transition-state theory on HSE06-D3(BJ)//r2SCAN+rVV10 gives the reaction O-[C6H15Si]* + MoCl5 → O-MoCl4* + [C6H15Si]Cl at a full inhibitor layer of (tert-butyl)(dimethylamino)dimethylsilane (bound by SiMe2(tBu)(NMe2) + H* → SiC6H15* + C2H7N; 2.1 per nm²) on amorphous SiO2 surface with an OH density of 4.1 nm⁻² (10 Pa gas pressure, 1.45 nm² cell) (remark: not checked against measurements; a higher saddle may lie on the way; one patch of a glass that a learned potential made; the slab has a lower form; with estimated vibrations) a log10 of the rate constant of the reaction from the adsorbed state in s⁻¹ (400 °C) of -12.6. transition-state theory on rev-vdW-DF2//r2SCAN+rVV10 predicts that the reaction N-H* + Hf(MeCp)2Me(OMe) → N-Hf(MeCp)2Me* + MeOH (Hf(MeCp)2Me(OMe) = methoxo(methyl)bis(methylcyclopentadienyl)hafnium) at a full inhibitor layer of butanal (bound by butanal → C4H8O*; 0.9 per nm²) on a-Si3N4 with 4.3 NH2/nm² and 4.3 NH/nm² (10 Pa gas pressure, 1.16 nm² cell) (remark: not checked against measurements; its edge-sharing tetrahedra may be unusually reactive; one patch of a glass that a learned potential made; the slab has a lower form; with estimated vibrations) has a log10 of the rate constant of the reaction from the adsorbed state in s⁻¹ (250 °C) of -0.9. transition-state theory on ωB97M-V//r2SCAN+rVV10 predicts that the reaction [C6H13S]* + Hf(NMe2)4 → NMe2* + [C6H13S]Hf(NMe2)3 (Hf(NMe2)4 = tetrakis(dimethylamido)hafnium) at a full inhibitor layer of hexanethiol (bound by HexSH + OH* → C6H13S* + H2O; 4.2 per nm²) on amorphous HfO2 surface with an OH density of 6.7 nm⁻² (10 Pa gas pressure, 1.19 nm² cell) (remark: not checked against measurements; from a constrained structure, not a true saddle; one patch of a glass that a learned potential made; the constraint may raise the top; the products lie above the transition state; with estimated vibrations) has a log10 of the rate constant of the reaction from the adsorbed state in s⁻¹ (250 °C) of -10.6.